Simulation summary

Task: estimate the GGA-PBEsol result for W at the Σ9 (221)[1-10] symmetric tilt grain boundary in fcc Rh (one solute atom per 0.87 nm²) (remark: the same calculation in r2SCAN missed its lab check).
Answer: segregation energy at the preferred site with respect to the substitutional position in bulk Rh (negative = exothermic) -0.17 eV